We ran r²SCAN on the (10-14) surface of TiTaC2 (R-3m) and found that its surface energy is 1.70 J/m2.
When the (151) surface plane of Mg2HfIn3 intermetallic (Cmmm) is calculated with r²SCAN, the surface energy is 0.88 J/m2.
When the (101) surface plane of platinum silicide Pt3Si (Pnma) is calculated with GGA-PBEsol, the surface energy is 1.87 J/m2.
We ran r²SCAN on a RbTi2OSe2(001) slab (P4/mmm) and found that its surface energy is 0.30 J/m2.
We ran r²SCAN on a hcp elemental ruthenium(10-12) slab (P6_3/mmc) and found that its surface energy is 3.34 J/m2.
When the (211) surface plane of hafnium germanide Hf3Ge (P4_2/n) is calculated with r²SCAN, the surface energy is 2.06 J/m2.
When the (100) surface plane of zirconium lead carbide Zr3PbC (Pm-3m) is calculated with r²SCAN, the surface energy is 1.28 J/m2.
When a BaAgSF(103) slab (P4/nmm) is calculated with r²SCAN, the surface energy is 0.62 J/m2.
When the (0001) surface plane of lanthanum zinc germanide LaZnGe (P6_3/mmc) is calculated with r²SCAN, the surface energy is 1.30 J/m2.
When an Ag2HgSnTe2S2(100) slab (C2) is calculated with r2SCAN+rVV10, the surface energy is 0.32 J/m2.
We ran r2SCAN+rVV10 on the (131) surface plane of scandium thallium sulfide Sc4TlS2 (Cmcm) and found that its surface energy is 1.26 J/m2.
When the (114) surface plane of zirconium cobalt germanide Zr3Co4Ge4 (Immm) is calculated with r²SCAN, the surface energy is 1.93 J/m2.
When the (100) surface plane of hafnium tin sulfide HfSnS3 (Pnma) is calculated with r2SCAN+rVV10, the surface energy is 0.33 J/m2.
When a NaIn3As2Se2(001) slab (P-4m2) is calculated with r2SCAN+rVV10, the surface energy is 0.45 J/m2.
We ran r2SCAN+rVV10 on the (10-13) surface plane of iron aluminum germanide Fe3Al2Ge (P6_3/mmc) and found that its surface energy is 1.97 J/m2.
When the (013) surface of Ti3BeP2 (Pnma) is calculated with r2SCAN+rVV10, the surface energy is 1.99 J/m2.
We ran r²SCAN on the (510) surface plane of Ni7Ir3 intermetallic (C2/m) and found that its surface energy is 2.10 J/m2.
We ran r²SCAN on the (411) surface plane of titanium tantalum germanide Ti4TaGe3 (I4/mcm) and found that its surface energy is 2.03 J/m2.
When a Zr3Mo8SiO32(201) slab (C2) is calculated with r²SCAN, the surface energy is 0.57 J/m2.
We ran r²SCAN on the (10-12) surface plane of Hf2CoCuSn2 intermetallic (P3m1) (non-spin-polarized) and found that its surface energy is 1.72 J/m2.
When the (102) surface of BaCaTi2O6 (Amm2) is calculated with r2SCAN+rVV10, the surface energy is 1.48 J/m2.
When a Cd8Al8Sb7PTe8(01-2) slab (P1) is calculated with r²SCAN, the surface energy is 0.52 J/m2.
We ran r²SCAN on the (02-21) surface plane of magnesium nickel antimonide MgNiSb2 (P-3m1) (non-spin-polarized) and found that its surface energy is 0.57 J/m2.
We ran r2SCAN+rVV10 on the (11-20) surface of HgInSbTe (R3m) and found that its surface energy is 0.39 J/m2.
We ran r²SCAN on the (001) surface plane of tetrarooseveltite (bismuth orthoarsenate) and found that its surface energy is 0.61 J/m2.
When the (331) surface of Zr4Zn2S (Fd-3m) is calculated with r²SCAN, the surface energy is 1.53 J/m2.
We ran r²SCAN on the (10-10) surface plane of iridium silicide IrSi64 (R-3m) and found that its surface energy is 1.46 J/m2.
We ran r²SCAN on the (001) surface of MgV2O6 (C2/m) and found that its surface energy is 0.53 J/m2.
When the (114) surface plane of calcium palladium arsenide Ca2Pd4As3 (I-4m2) is calculated with r²SCAN, the surface energy is 0.87 J/m2.
We ran r2SCAN+rVV10 on the (012) surface plane of yttrium mercury selenide Y4HgSe2 (Cmcm) and found that its surface energy is 1.09 J/m2.
When an Al5Sb3Te3(010) slab (Pmm2) is calculated with r²SCAN, the surface energy is 0.60 J/m2.
We ran r²SCAN on a GdFeO3-type YTiO3(010) slab (remark: may be polar) and found that its surface energy is 1.60 J/m2.